DFT results

HSE06 at r²SCAN's lattice predicts that the Hf-H pair (Hf(Y)–Hᵢ) in cubic Y₂O₃ (Ia3̄) (charge -1, C1 symmetry) has an average distance between the defect H atom and 4 neighboring Y atoms of 2.315 Å.